Calculated properties

At the HSE06 hybrid DFT level, the complex formed by a silicon-on-carbon antisite defect and magnesium incorporated on the silicon sublattice in 4H-silicon carbide (on the quasi-cubic site of C and the quasi-cubic site of Si, net spin 1 μB at charge +3 and 2 μB at charge +2) (remark: it has rearranged away from the named sites; one charge is never the lowest (negative U); one vibration describes it poorly; from an extrapolated curve; such barriers missed their lab check, and real ones can be far lower) shows a hole capture barrier Eb (classical, CCD, initial charge state q = +2) of 0.76 eV.